DFT results

monoclinic HfO2 (P21/c), Ca on Hf's site next to W on Hf's site, charge -2, spin 1, about C1 symmetry, nucleus: W with 7 O at 1.97 to 2.21 Å, part of the defect and with the most spin; DFT-HSE06 (remark: transition-metal guests' couplings missed their lab check; much of the isotropic part may be the PAW potential's error; the PAW potential made test molecules' isotropic parts too large; the orbital term is left out, and may be large; the isotropic part lacks core polarization; in a test radical the isotropic part was over 25% off the all-electron value); isotropic ¹⁸³W hyperfine coupling a: -178 MHz